Ga2Zr3 (100) surface (P4/mbm, tetragonal), 7.3 Å film; PBEsol; density of states within about 0.2 eV of the Fermi energy: 1.416 states/eV per atom
TiPdSi2 (Pmn21), (100) surface, 5.9 Å film; PBE; density of states within about 0.2 eV of the Fermi energy: 0.677 states/eV per atom
tetragonal LaC2 (110) surface (I4/mmm, tetragonal), 11.0 Å film; optB88-vdW; density of states within about 0.2 eV of the Fermi energy: 0.358 states/eV per atom
Ag3Ni (Pm-3m, cubic); PBEsol (remark: doubtful); density of states within about 0.2 eV of the Fermi energy: 0.563 states/eV per atom